First-principles data

clean TiN(100) slab, C atom (bonded to 3 H and Ga; one of 2 alike) of intact adsorbed GaMe3, coverage 0.86 × 10¹⁴ cm⁻²
functional: RPBE ΔSCF on r²SCAN+rVV10 geometries
remark: not checked against measurements; the hole is probably overscreened in this small cell
core-level C 1s binding-energy shift (relative to C bonded to 3 H and Ga in gaseous GaMe3, after adding the adsorbate-free surface's work function): -2.33 eV

surface-hydroxylated (0001) α-Al2O3 (areal density of bridging OH = 15.3 nm⁻²), C atom (bonded to 2 O and C) of intact adsorbed CF3COOH, coverage 0.73 × 10¹⁴ cm⁻²
functional: HSE06 ΔSCF on r²SCAN+rVV10 geometries
remark: not checked against measurements; partly dissociated, with a bond stretched by over 18%; less sure, as electrons probably drifted into a level that the hole pulls down
core-level C 1s binding-energy shift (relative to C bonded to 2 O and C in gaseous CF3COOH): -2.80 eV

O(2×1)/Mo(110) with threefold-hollow adsorption at θ_O = 0.5, C atom (bonded to 3 H and S) of intact adsorbed MeSH, coverage 0.89 × 10¹⁴ cm⁻²
functional: r²SCAN ΔSCF on r²SCAN+rVV10 geometries
remark: not checked against measurements; at best metastable, as a reacted form is lower
core-level C 1s binding-energy shift (relative to C bonded to 3 H and S in gaseous MeSH, after adding the adsorbate-free surface's work function): -1.29 eV
initial-state part of the C 1s shift (relative to C bonded to 3 H and S in gaseous MeSH, after adding the adsorbate-free surface's work function): 1.35 eV
final-state (screening) part of the C 1s shift (relative to C bonded to 3 H and S in gaseous MeSH, after adding the adsorbate-free surface's work function): -2.64 eV

α-cristobalite SiO2(101) slab with single (Q3) silanols at a coverage of 4.9 nm⁻², C atom (in C2H8NSi; bonded to 3 H and C) of the adsorbed product of the step O-SiH2(NEt2)* → O-SiH2(NHEt)* + CH2=CH2 (earlier: SiH2(NEt2)2 binds at O-H and loses NEt2 as HNEt2), coverage 0.61 × 10¹⁴ cm⁻²
functional: HSE06 ΔSCF on r²SCAN+rVV10 geometries
remark: not checked against measurements; the product may have lower forms
core-level C 1s binding-energy shift (relative to C bonded to 3 H and C in gaseous SiH2(NEt2)2): 0.29 eV